Q: What does r²SCAN+U, with Eu²⁺ and U = 5 eV give for EuHfO3 in Pnma, no. 62?
A: The position of the lowest unoccupied 4f level (r2SCAN+U) is 13.1 eV and the energy position of the topmost occupied 4f state from r²SCAN+U is 2.3 eV.

Q: What does r²SCAN+U, with Eu²⁺ and U = 5 eV give for rock-salt europium(II) sulfide?
A: The position of the lowest unoccupied 4f level (r2SCAN+U) is 11.2 eV and the energy position of the topmost occupied 4f state from r²SCAN+U is 0.9 eV.

Task: estimate the r²SCAN+U, with Eu²⁺ and U = 5 eV result for EuAs2O4 in C2/m, no. 12.
Answer: position of the lowest unoccupied 4f level (r2SCAN+U) 12.4 eV and energy position of the topmost occupied 4f state from r²SCAN+U 1.9 eV

Q: What does r²SCAN+U, with Eu²⁺ and U = 5 eV give for europium orthosilicate (Eu2SiO4) in C2/m, no. 12?
A: The position of the lowest unoccupied 4f level (r2SCAN+U) is 12.8 eV and the energy position of the topmost occupied 4f state from r²SCAN+U is 2.3 eV.

Task: estimate the r²SCAN+U, with Eu²⁺ and U = 5 eV result for europium thiosilicate (Eu2SiS4) in P21/m, no. 11.
Answer: position of the lowest unoccupied 4f level (r2SCAN+U) 10.6 eV and energy position of the topmost occupied 4f state from r²SCAN+U 0.4 eV

Q: What does r²SCAN+U, with Eu²⁺ and U = 5 eV give for EuB2O3F2 in Pnc2, no. 30?
A: The position of the lowest unoccupied 4f level (r2SCAN+U) is 13.5 eV and the energy position of the topmost occupied 4f state from r²SCAN+U is 2.6 eV.

Task: estimate the r²SCAN+U, with Eu²⁺ and U = 5 eV result for EuSi(PO4)2 in P-4.
Answer: position of the lowest unoccupied 4f level (r2SCAN+U) 12.8 eV and energy position of the topmost occupied 4f state from r²SCAN+U 2.3 eV

Q: What does r²SCAN+U, with Eu²⁺ and U = 5 eV give for EuH2S2 in R-3m, no. 166?
A: The position of the lowest unoccupied 4f level (r2SCAN+U) is 9.8 eV and the energy position of the topmost occupied 4f state from r²SCAN+U is -0.5 eV.

Task: estimate the r²SCAN+U, with Eu²⁺ and U = 5 eV result for Eu4As2O in I4/mmm, no. 139.
Answer: position of the lowest unoccupied 4f level (r2SCAN+U) 8.9 eV and energy position of the topmost occupied 4f state from r²SCAN+U -1.2 eV

Q: What does r²SCAN+U, with Eu²⁺ and U = 5 eV give for Eu2Pd5AuH in Ima2, no. 46?
A: The position of the lowest unoccupied 4f level (r2SCAN+U) is 9.4 eV and the energy position of the topmost occupied 4f state from r²SCAN+U is -0.6 eV.

Task: estimate the r²SCAN+U, with Eu²⁺ and U = 5 eV result for SrEuSe2 in I41/amd, no. 141.
Answer: position of the lowest unoccupied 4f level (r2SCAN+U) 9.9 eV and energy position of the topmost occupied 4f state from r²SCAN+U -0.4 eV

Q: What does r²SCAN+U, with Eu²⁺ and U = 5 eV give for EuTeS3 in R3c, no. 161?
A: The position of the lowest unoccupied 4f level (r2SCAN+U) is 10.1 eV and the energy position of the topmost occupied 4f state from r²SCAN+U is -0.1 eV.